Calculated properties

| crystal | symmetry | method | vibrational free energy at 50 K [meV/atom] | vibrational free energy at 100 K [meV/atom] | vibrational free energy at 200 K [meV/atom] | vibrational free energy at 298 K [meV/atom] | vibrational free energy at 600 K [meV/atom] | vibrational free energy at 1000 K [meV/atom] |
|---|---|---|---|---|---|---|---|---|
| Ba₅SrTe₆ | C2/m | r²SCAN+rVV10 | 14 | 5 | -28 | -73 | -257 | -561 |
| Ba₃MnS₅ | I4/mcm | r²SCAN+rVV10 | 29 | 24 | 2 | -32 | -177 | -429 |
| δ-TaON | - | r2SCAN meta-GGA | 72 | 70 | 61 | 44 | -42 | -211 |
| caoxite (CaC₂O₄·3H₂O) | - | r²SCAN+rVV10 | 179 | 178 | 171 | 159 | 98 | -25 |
| Ca₄CeN₄ | C2/m | r2SCAN meta-GGA | 49 | 47 | 36 | 16 | -85 | -277 |
| GdYV2O8 | I-4m2 | r2SCAN meta-GGA | 71 | 70 | 60 | 43 | -43 | -213 |
| Ag₃(AsO₄)₂ | P2₁/c | r2SCAN meta-GGA | 63 | 60 | 48 | 27 | -73 | -260 |
| AgAlGeO4 | I-4 | r2SCAN meta-GGA | 73 | 70 | 59 | 40 | -53 | -229 |